Computed values

DFT (PBEsol) run on MnV₂Ti₂ (I4/mmm, tetragonal), (101)-oriented surface, 11.8 Å slab finished: work function = 3.52 eV
hybrid DFT (HSE06) run on Cu₄Mg₂Ca, slab cut parallel to the (100) plane, ca. 8 Å thick, in the ordered crystal's own setting, outermost Cu sites occupied by Au finished: work function = 4.15 eV